4H-SiC (P63mc), S on C's site next to interstitial C, on the quasi-cubic site of C, net spin 1 μB at charge +3 and 0 μB at charge +2, in a metastable form at charge +2 by r2SCAN (remark: the pair isn't bound at some charges; such barriers missed their lab check, and real ones can be far lower) -> classical activation energy for hole capture at charge +2, from the CC diagram 0.08 eV, non-radiative hole-capture barrier by Marcus theory, starting from charge state +2 0.05 eV
monoclinic HfO2, Vac_O–Vac_Hf center, at the O site with 3 Hf neighbors (average distance 2.08 Å), spin moment 1 μB in the -1 charge state and 0 μB in the -2 charge state by HISS (remark: one charge is never the lowest (negative U); such barriers missed their lab check, and real ones can be far lower) -> classical activation energy for electron capture at charge -1, from the CC diagram 1.21 eV, Marcus barrier for electron capture in charge state -1 1.09 eV